Simulation summary

Q: What does ωB97M-V/SMD//B3LYP-D4 with no outer waters give for aqueous [MoO(HPO4)(H2O)4] (distorted octahedral, singlet, ligand bound by 1 phosphoryl O, protonated at phosphoryl O; ligand, in any protonation state: phosphate)?
A: The E_HOMO is -7.845 eV, the ε_LUMO (orbital may be diffuse) is 0.538 eV, the continuum-model energy of solvation is -336.5 kJ/mol and the total dipole moment is 25.97 D.

Task: estimate the ωB97M-V/SMD//B3LYP-D4 with no outer waters result for the dication [V(NO₃)(H₂O)₅]²⁺ in water (capped trigonal prismatic, triplet, ligand bound by 2 O; ligand, in any protonation state: nitrate).
Answer: E_HOMO -10.959 eV, ε_LUMO (orbital may be diffuse) -0.616 eV, continuum-model energy of solvation -992.4 kJ/mol and μ about the COM 19.82 D

Q: What does ωB97M-V/SMD//B3LYP-D4 with no outer waters give for aqueous [Ga(C7H4O3)(H2O)4]⁺ (octahedral, singlet, ligand bound by 1 carboxyl O and 1 phenolic O; ligand, in any protonation state: salicylate)?
A: The E_HOMO is -8.420 eV, the ε_LUMO (orbital may be diffuse) is 0.350 eV, the continuum-model energy of solvation is -476.5 kJ/mol and the μ about the COM is 24.16 D.

Task: estimate the ωB97M-V/SMD//B3LYP-D4 with no outer waters result for [MoO₂(C₂HO₄)₂(C₂H₂O₄)](aq) (distorted octahedral, singlet, ligand bound by 4 carboxyl O, protonated at carboxyl O ×4; ligand, in any protonation state: oxalate).
Answer: E_HOMO -10.896 eV, ε_LUMO (orbital may be diffuse) -0.942 eV, continuum-model energy of solvation -129.9 kJ/mol and total dipole moment 12.54 D

Task: estimate the ωB97M-V/SMD//B3LYP-D4 with no outer waters result for the dication [Hf(C₆H₅O)(OH)(H₂O)₆]²⁺ in water (dodecahedral, singlet, ligand bound by 1 phenolic O; ligand, in any protonation state: phenolate).
Answer: E_HOMO -8.568 eV, ε_LUMO (orbital may be diffuse) 0.406 eV, continuum-model energy of solvation -902.9 kJ/mol and μ about the COM 15.10 D

Task: estimate the ωB97M-V/SMD//B3LYP-D4 with no outer waters result for [Ge(C₂O₄)(H₂O)](aq) (distorted trigonal pyramidal, singlet, ligand bound by 2 carboxyl O; ligand, in any protonation state: oxalate).
Answer: E_HOMO -10.314 eV, ε_LUMO (orbital may be diffuse) 0.405 eV, continuum-model energy of solvation -140.9 kJ/mol and total dipole moment 14.00 D

Q: What does ωB97M-V/SMD//B3LYP-D4 with no outer waters give for [Y(NO₃)(OH)(H₂O)₅]⁺(aq) (distorted dodecahedral, singlet, ligand bound by 2 O; ligand, in any protonation state: nitrate)?
A: The E_HOMO is -10.539 eV, the ε_LUMO (orbital may be diffuse) is 0.436 eV, the continuum-model energy of solvation is -413.8 kJ/mol and the μ about the COM is 8.96 D.

Q: What does ωB97M-V/SMD//B3LYP-D4 with no outer waters give for [Cu(H₂PO₄)₃(H₂O)₂]⁻ in aqueous solution (square pyramidal, doublet, ligand bound by 3 phosphoryl O, protonated at phosphoryl O ×6; ligand, in any protonation state: phosphate)?
A: The E_HOMO is -10.373 eV, the ε_LUMO (orbital may be diffuse) is -0.647 eV, the continuum-model energy of solvation is -330.6 kJ/mol and the μ about the COM is 14.10 D.

Q: What does ωB97M-V/SMD//B3LYP-D4 with no outer waters give for the dication [Co(C₆H₅N₃)₂(H₂O)₄]²⁺ in water (octahedral, quartet, ligand bound by 2 ring N, protonated at ring N ×2; ligand, in any protonation state: benzotriazole)?
A: The E_HOMO is -9.241 eV, the ε_LUMO (orbital may be diffuse) is 0.067 eV, the continuum-model energy of solvation is -717.2 kJ/mol and the μ about the COM is 11.24 D.

Task: estimate the ωB97M-V/SMD//B3LYP-D4 with no outer waters result for [Co(C₃H₄N₂)₂(H₂O)₄]³⁺(aq) (octahedral, singlet, ligand bound by 2 ring N, protonated at ring N ×2; ligand, in any protonation state: imidazole).
Answer: E_HOMO -9.666 eV, ε_LUMO (orbital may be diffuse) -1.021 eV, continuum-model energy of solvation -1682.1 kJ/mol and μ about the COM 10.68 D

Task: estimate the ωB97M-V/SMD//B3LYP-D4 with no outer waters result for [Ga(C₈H₄O₄)(H₂O)₄]⁺(aq) (octahedral, singlet, ligand bound by 2 carboxyl O; ligand, in any protonation state: phthalate).
Answer: E_HOMO -9.551 eV, ε_LUMO (orbital may be diffuse) 0.351 eV, continuum-model energy of solvation -518.7 kJ/mol and μ about the COM 25.94 D

Q: What does ωB97M-V/SMD//B3LYP-D4 with no outer waters give for [La(C₂H₃O₂)(OH)(H₂O)₇]⁺(aq) (capped square antiprismatic, singlet, ligand bound by 1 carboxyl O; ligand, in any protonation state: acetate)?
A: The E_HOMO is -10.239 eV, the ε_LUMO (orbital may be diffuse) is 0.396 eV, the continuum-model energy of solvation is -384.1 kJ/mol and the μ about the COM is 5.85 D.

Task: estimate the ωB97M-V/SMD//B3LYP-D4 with no outer waters result for [Bi(C₂O₄)(OH)(H₂O)₃](aq) (pentagonal pyramidal, singlet, ligand bound by 2 carboxyl O; ligand, in any protonation state: oxalate).
Answer: E_HOMO -9.934 eV, ε_LUMO (orbital may be diffuse) 0.710 eV, continuum-model energy of solvation -299.6 kJ/mol and total dipole moment 27.57 D

Q: What does ωB97M-V/SMD//B3LYP-D4 with no outer waters give for [Ru(SO₄)₂(OH)(H₂O)₃]2− in water (octahedral, doublet, ligand bound by 2 sulfuryl O; ligand, in any protonation state: sulfate)?
A: The E_HOMO is -8.850 eV, the ε_LUMO (orbital may be diffuse) is -0.178 eV, the continuum-model energy of solvation is -803.5 kJ/mol and the μ about the COM is 15.54 D.

Q: What does ωB97M-V/SMD//B3LYP-D4 with no outer waters give for aqueous [Mo(C4H3O6)(OH)(H2O)2] (octahedral, triplet, ligand bound by 1 alcohol O and 2 carboxyl O, protonated at alcohol O; ligand, in any protonation state: L-tartrate)?
A: The E_HOMO is -8.950 eV, the ε_LUMO (orbital may be diffuse) is -0.496 eV, the continuum-model energy of solvation is -234.7 kJ/mol and the total dipole moment is 19.24 D.

Task: estimate the ωB97M-V/SMD//B3LYP-D4 with no outer waters result for the dication [Au(C₂H₈N₂)(OH)(H₂O)]²⁺ in water (square planar, singlet, ligand bound by 2 amine N; ligand, in any protonation state: ethylenediamine).
Answer: E_HOMO -11.152 eV, ε_LUMO (orbital may be diffuse) -1.373 eV, continuum-model energy of solvation -941.7 kJ/mol and μ about the COM 9.19 D